Crystal  Space group  System  Method  net magnetic moment μ [μ_B/atom]
Er$_2$BiTe  R$\bar{3}$m, no. 166  external pressure of 1.5 GPa  DFT (PBEsol)  1.25
TiRuNiAl  F$\bar{4}$3m, no. 216  keeping the TiRuRhAl lattice  DFT (PBEsol)  0.00